Computed values

Crystal	Space group	Case	Functional	Calculated largest gap near E<sub>F</sub> [eV]	Calculated HOMO-LUMO energy gap ΔE<sub>HL</sub> [eV]
triclinic YSc<sub>6</sub>InSiN<sub>7</sub>	P1	long dopant–dopant distance	HSE06 hybrid DFT	0.257	0.000